Crystal & Space group & Case & Functional & Remark & Result \\
\hline
ordered Hf$_{0.5}$Zr$_{0.5}$O$_2$ & Pc & C–Ti defect pair (C$_{\mathrm{O}}$–Ti$_{\mathrm{Hf}}$), polar orthorhombic phase, Hf and Zr in alternate (001) planes, charge +1, spin 1/2, on the O site with 2 Hf and 1 Zr at a mean 2.11 Å, about C1 symmetry, nucleus: O with 1 Ti at 1.96 Å, 2 Zr at 2.14 to 2.28 Å and 1 Hf at 2.26 Å, 2.65 Å from the atom with the most spin & DD-PBE0 on HSE06 geometries & this charge is never the stable one & ¹⁷O hyperfine coupling (A$_{xx}$ + A$_{yy}$ + A$_{zz}$)/3 -11.0 MHz; ¹⁷O dipolar hyperfine coupling T (A∥ = a$_{iso}$ + 2T) -4.02 MHz; ¹⁷O quadrupolar coupling constant C$_Q$ -0.90 MHz; Voronoi atomic spin population ρ 0.025 electrons \\
monoclinic ZrO2 & P21/c & Al on Zr's site next to Ta on Zr's site, charge +1, spin 1/2, about C1 symmetry, nucleus: O with 3 Zr at 2.04 to 2.18 Å, 2.98 Å from the atom with the most spin & PBEsol on HSE06 geometries & a lower, rearranged state exists & ¹⁷O hyperfine coupling (A$_{xx}$ + A$_{yy}$ + A$_{zz}$)/3 -1.98 MHz; ¹⁷O dipolar hyperfine coupling T (A∥ = a$_{iso}$ + 2T) -5.37 MHz; ¹⁷O quadrupolar coupling constant C$_Q$ -0.91 MHz; Voronoi atomic spin population ρ 0.033 electrons \\
corundum (Al$_2$O$_3$) & - & Ca on the Al site (Ca$_{\mathrm{Al}}$), charge 0, spin 1/2, about C1 symmetry, nucleus: O with 4 Al at 1.84 to 1.98 Å, 4.92 Å from the atom with the most spin & DD-PBE0 on HSE06 geometries & - & ¹⁷O hyperfine coupling (A$_{xx}$ + A$_{yy}$ + A$_{zz}$)/3 -3.38 MHz; ¹⁷O dipolar hyperfine coupling T (A∥ = a$_{iso}$ + 2T) -3.49 MHz; ¹⁷O quadrupolar coupling constant C$_Q$ 2.26 MHz; Voronoi atomic spin population ρ 0.018 electrons \\
monoclinic HfO$_2$ & P2$_1$/c & W–vacancy defect pair (W$_{\mathrm{Hf}}$–V$_{\mathrm{Hf}}$), charge -1, spin 1/2, about C1 symmetry, nucleus: O with 2 Hf at 2.11 to 2.22 Å, with the most spin & HSE06 hybrid DFT & this charge is never the stable one & ¹⁷O hyperfine coupling (A$_{xx}$ + A$_{yy}$ + A$_{zz}$)/3 -43.1 MHz; ¹⁷O dipolar hyperfine coupling T (A∥ = a$_{iso}$ + 2T) -130 MHz; ¹⁷O quadrupolar coupling constant C$_Q$ -15.3 MHz; quadrupole asymmetry parameter 0.11; Voronoi atomic spin population ρ 0.897 electrons; l = 0 projected spin population in the atom's PAW sphere 0.012 electrons \\